HfNbCu in P4/nmm; r²SCAN; shear elastic modulus 57.4 GPa; Young's modulus of elasticity 152 GPa; transverse contraction ratio 0.33; crystal density 10.8 g cm⁻³; B 145 GPa; A_U 0.06
MnC6H2O4N2·2H2O in P-1; r²SCAN+rVV10; shear elastic modulus 14.5 GPa; Young's modulus of elasticity 37.6 GPa; transverse contraction ratio 0.30; crystal density 2.17 g cm⁻³; B 18.6 GPa; A_U 7.6
Sc2MgTi in P4/mmm; r²SCAN; shear elastic modulus 37.2 GPa; Young's modulus of elasticity 92.0 GPa; transverse contraction ratio 0.24; crystal density 3.00 g cm⁻³; B 57.9 GPa; A_U 2.3
Zr4ZnAlN2 in P-6m2; r²SCAN; shear elastic modulus 93.4 GPa; Young's modulus of elasticity 231 GPa; transverse contraction ratio 0.23; crystal density 6.17 g cm⁻³; B 144 GPa; A_U 0.08
BaNbS3 in P63/mmc; r²SCAN; shear elastic modulus 13.0 GPa; Young's modulus of elasticity 36.0 GPa; transverse contraction ratio 0.39; crystal density 4.57 g cm⁻³; B 51.9 GPa; A_U 25
NiGe (nickel germanide) in C2/m; r²SCAN; shear elastic modulus 67.2 GPa; Young's modulus of elasticity 176 GPa; transverse contraction ratio 0.31; crystal density 8.22 g cm⁻³; B 147 GPa; A_U 0.52
ErBi2O4Br in P4/mmm; r²SCAN; shear elastic modulus 43.4 GPa; Young's modulus of elasticity 109 GPa; transverse contraction ratio 0.26; crystal density 8.80 g cm⁻³; B 68.1 GPa; A_U 1.5
TiSb3(PO4)6 in R3; r²SCAN+U; shear elastic modulus 42.2 GPa; Young's modulus of elasticity 101 GPa; transverse contraction ratio 0.19; crystal density 3.56 g cm⁻³; B 54.7 GPa; A_U 0.62